First-principles data

[PET-MAD-S 1.6 (machine-learned potential)] C1 N1 Nb1 Ti1 (110) surface (P4/mmm, No. 123), 4.3 Å thin film: surface energy per unit area = 1.60 J m-2
[MACE-MPA-0 (machine-learned potential)] In1 Lu1 O3 (100) surface (C2/m, No. 12), 5.8 Å thin film: surface energy per unit area = 0.84 J m-2
[DFT (PBEsol)] strontiofluorite (SrF₂), (111) surface, 16.9 Å thin film (remark: doubtful: it includes the strain energy of another functional's geometry): surface energy per unit area = 0.41 J m-2; vs experimental value: surface energy = 0.356 J/m² (single crystal, (111) face, cleavage)
[DFT-LDA] fluorite-type Al2Cu (Fm-3m), (111) surface, 6.6 Å film (remark: doubtful: it includes the strain energy of another functional's geometry): surface energy per unit area = 1.41 J m-2
[DFT-LDA] Ti (001) surface (Fm3̄m, No. 225), 8.2 Å thin film: surface energy per unit area = 1.91 J m-2; vs experimental value: Ti (phase not stated): mean surface energy = 1.7 J/m² (high temperature, printed temperature unit doubtful)
[r2SCAN meta-GGA] Pd1 Si1 (001) surface (P2₁3, No. 198), 9.8 Å thin film (remark: doubtful: it includes the strain energy of another functional's geometry): surface energy per unit area = 0.64 J m-2
[MACE-MPA-0+D3(BJ) (machine-learned potential)] InSe (Pnnm), (010) surface, 16.6 Å film: surface energy per unit area = 0.64 J m-2
[r2SCAN meta-GGA] antifluorite Mg₂Pb (110) surface, 4.9 Å thin film (remark: doubtful: it includes the strain energy of another functional's geometry): surface energy per unit area = 0.55 J m-2
[MACE-MPA-0 (machine-learned potential)] FePd (R-3m), (11-20) surface, 4.0 Å film: surface energy per unit area = 1.65 J m-2
[DFT (PBEsol)] Nb2WMo3 (Cmm2), (010) surface, 9.0 Å film: surface energy per unit area = 2.93 J m-2
[r2SCAN meta-GGA] B3 ZnO (110) surface, 6.4 Å thin film: surface energy per unit area = 1.15 J m-2
[DFT (PBE)] ZrTi3O8 (Cmmm), (100) surface, 9.9 Å film: surface energy per unit area = 0.74 J m-2
[r2SCAN meta-GGA] Cd1 Hg3 Te6 Zn2 (010) surface (Cm, No. 8), 6.7 Å thin film: surface energy per unit area = 0.18 J m-2
[DFT (PBE)] MnTe2 (Pa-3), (001) surface, 9.6 Å film: surface energy per unit area = 0.32 J m-2
[PET-OMat-S (machine-learned potential)] Cr1 Mn1 Te2 (110) surface (P4/mmm, No. 123), 5.7 Å thin film: surface energy per unit area = 0.25 J m-2
[r2SCAN meta-GGA] AlB2-type ZrB₂ (112̄0) surface, 7.9 Å thin film: surface energy per unit area = 3.53 J m-2
[DFT-LDA] C1 Ge1 Si2 (010) surface (Cm, No. 8), 3.4 Å thin film (remark: doubtful: it includes the strain energy of another functional's geometry): surface energy per unit area = 0.99 J m-2
[WC] ordered CsIn₀.₅Al₀.₅Br₂Cl (100) surface (I4/mmm, No. 139), 15.8 Å thin film (remark: doubtful: it includes the strain energy of another functional's geometry): surface energy per unit area = 0.16 J m-2
[MEAM (force field)] D03 Fe₃Al (110) surface, 8.1 Å thin film: surface energy per unit area = 2.09 J m-2
[PET-OMAD-S (machine-learned potential)] Al2 Cd1 (100) surface (I4/mmm, No. 139), 10.6 Å thin film: surface energy per unit area = 0.82 J m-2
[DFT-LDA] Al2CTe (R3m), (11-20) surface, 5.4 Å film (remark: doubtful: it includes the strain energy of another functional's geometry): surface energy per unit area = 0.96 J m-2
[DFT (PBEsol)] AgTaS3 (Cmcm), (110) surface, 6.5 Å film: surface energy per unit area = 0.85 J m-2
[DFT (PBE)] ordered Hf₀.₅Zr₀.₅O₂ (010) surface (Pmmn, No. 59), 3.6 Å thin film: surface energy per unit area = 0.81 J m-2
[DFT (PBEsol)] Ba1 Hf1 N2 (112̄0) surface (R3m, No. 160), 7.3 Å thin film: surface energy per unit area = 0.86 J m-2